DFT results

When a C atom (bonded to H, 2 C and Mg, and to Ir of the surface) of intact adsorbed MgCp2 on Ir(111)-(2×2)-O (θ = 1/4, fcc sites) (adsorbed at a surface density of 0.98 × 10¹⁴ per cm²) is calculated with r2SCAN+rVV10 (remark: partly dissociated, with a bond stretched by over 18%), the carbon–hydrogen bond length is 1.10 Å, the internuclear distance of the carbon-carbon bond is 1.46 Å, the carbon–magnesium bond length is 2.50 Å, the carbon–iridium bond distance to the surface is 2.30 Å and the height along the surface normal, measured from the adsorbate-free slab's topmost heavy atom is 1.2 Å.
We ran r2SCAN+rVV10 on a C atom (in a molecule with no bond to the surface; bonded to 3 H and C; 2.9 Å above the adsorbate-free surface's top heavy atom) of intact adsorbed (3-aminopropyl)triethoxysilane on amorphous SiO2 with a surface OH density of 4.1 nm⁻² (adsorbed at a surface density of 0.69 × 10¹⁴ per cm²) (remark: one small patch, and a learned potential made the glass; the surface is metastable, as it has a lower form) and found that its carbon–hydrogen bond length is 1.09 Å and its internuclear distance of the carbon-carbon bond is 1.51 Å.
We ran r2SCAN+rVV10 on a C atom (bonded to H and 2 C, and to Mo of the surface) of intact adsorbed (benzene)(1,3-cyclohexadiene)ruthenium on clean Mo(110) surface (adsorbed at a surface density of 0.89 × 10¹⁴ per cm²) (remark: partly dissociated, with a bond stretched by over 18%) and found that its carbon–hydrogen bond length is 1.09 Å, its d_min(C–C) is 1.48 Å, its length of the longest carbon–carbon bond is 1.49 Å, its carbon–molybdenum bond distance to the surface is 2.15 Å and its height along the surface normal, measured from the adsorbate-free slab's topmost heavy atom is 2.2 Å.
We ran r2SCAN+rVV10 on a C atom (in C8H11O2Si; bonded to 3 H and O; one of 2 alike) of the adsorbed product of the step O-H* + SiPh(OMe)3 → O-SiPh(OMe)2* + MeOH on hydroxylated monoclinic HfO2(-111), with 2.3 terminal OH and 2.3 bridging OH per nm² (coverage 0.76 per nm²) (remark: the product may have lower forms) and found that its carbon–hydrogen bond length is 1.09 Å, its carbon–oxygen bond length is 1.44 Å and its height along the surface normal, measured from the adsorbate-free slab's topmost heavy atom is 1.3 Å.
When a C atom (in C3H9Si; bonded to 3 H and Si; one of 3 alike) of reacted SiMe3Cl (split into C3H9Si (on Si) and Cl (on Si)) on clean NiSi(010) slab (Miller indices referred to the Pnma cell with b shortest) (adsorbed at a surface density of 0.89 × 10¹⁴ per cm²) is calculated with r2SCAN+rVV10 (remark: the thin slab distorts; the surface is metastable, as it has a lower form; other products may be lower), the carbon–hydrogen bond length is 1.09 Å, the carbon–silicon bond length is 1.87 Å and the height along the surface normal, measured from the adsorbate-free slab's topmost heavy atom is 3.0 Å.
We ran r2SCAN+rVV10 on a C atom (bonded to 2 H, N and C; one of 2 alike) of intact adsorbed HNEt2 on bare CoSi2(111) slab whose topmost trilayer is Si–Co–Si (adsorbed at a surface density of 0.91 × 10¹⁴ per cm²) and found that its carbon–hydrogen bond length is 1.09 Å, its carbon–nitrogen bond length is 1.50 Å, its internuclear distance of the carbon-carbon bond is 1.51 Å and its height along the surface normal, measured from the adsorbate-free slab's topmost heavy atom is 2.6 Å.
We ran r2SCAN+rVV10 on a C atom (bonded to 3 H and Al; one of 4 alike) of gaseous chlorodimethylaluminium dimer ([AlMe2Cl]2) (free gas-phase molecule) and found that its carbon–hydrogen bond length is 1.09 Å and its carbon–aluminum bond length is 1.94 Å.
When a C atom (in C3H9Si; bonded to 3 H and Si; one of 3 alike) of the adsorbed product of the step Si-H* + SiMe3(NMe2) → Si-SiMe3* + HNMe2 on H-terminated Si(110) (one H per top-layer Si atom) (adsorbed at a surface density of 0.80 × 10¹⁴ per cm²) is calculated with r2SCAN+rVV10 (remark: the product may have lower forms), the carbon–hydrogen bond length is 1.09 Å, the carbon–silicon bond length is 1.88 Å and the height along the surface normal, measured from the adsorbate-free slab's topmost heavy atom is 3.3 Å.
When a C atom (bonded to H, 2 C and Mg, and to Rh of the surface) of intact adsorbed MgCp2 on clean Rh(111) surface (adsorbed at a surface density of 1.01 × 10¹⁴ per cm²) is calculated with r2SCAN+rVV10 (remark: partly dissociated, with a bond stretched by over 18%; at best metastable, as a reacted form is lower), the carbon–hydrogen bond length is 1.10 Å, the internuclear distance of the carbon-carbon bond is 1.44 Å, the carbon–magnesium bond length is 2.48 Å, the carbon–rhodium bond distance to the surface is 2.36 Å and the height along the surface normal, measured from the adsorbate-free slab's topmost heavy atom is 2.5 Å.
When a C atom (bonded to 2 H and 2 C; C-C 1.52 to 1.53 Å) of intact adsorbed butanal on amorphous Al2O3 with a surface OH density of 7.2 nm⁻² (adsorbed at a surface density of 0.90 × 10¹⁴ per cm²) is calculated with r2SCAN+rVV10 (remark: one small patch, and a learned potential made the glass; the surface is metastable, as it has a lower form), the carbon–hydrogen bond length is 1.09 Å and the height along the surface normal, measured from the adsorbate-free slab's topmost heavy atom is 2.1 Å.
We ran r2SCAN+rVV10 on a C atom (bonded to 3 H and Si; one of 2 alike) of intact adsorbed SiMe2(NMe2)2 on clean monoclinic ZrO2(-111) surface (adsorbed at a surface density of 0.75 × 10¹⁴ per cm²) and found that its carbon–hydrogen bond length is 1.09 Å, its carbon–silicon bond length is 1.87 Å and its height along the surface normal, measured from the adsorbate-free slab's topmost heavy atom is 1.9 Å.
We ran r2SCAN+rVV10 on a C atom (bonded to H, 2 C and Hf; one of 10 alike) of gaseous dichlorobis(cyclopentadienyl)hafnium (HfCp2Cl2) (free gas-phase molecule) and found that its carbon–hydrogen bond length is 1.08 Å, its d_min(C–C) is 1.41 Å, its length of the longest carbon–carbon bond is 1.42 Å and its carbon–hafnium bond length is 2.51 Å.